Computed values

rutile SnO2 in P42/mnm | DFT-PBEsol | bulk modulus 191 GPa; vs experiment: bulk modulus 203 GPa (polycrystal, 293 K, adiabatic)
C2Gd2Ir3Rh3 in R-3m, superlattice with a 2 + 2 repeat | DFT-PBEsol | computed band gap 0.00 eV
AlCV2 MAX phase | DFT-r2SCAN | density of states within about 0.4 eV of the Fermi level 0.538 states/eV per atom
AlCo6Ga in P4/nmm, superlattice with a 2 + 2 repeat | MACE-MPA-0 (machine-learned potential) | bulk modulus 172 GPa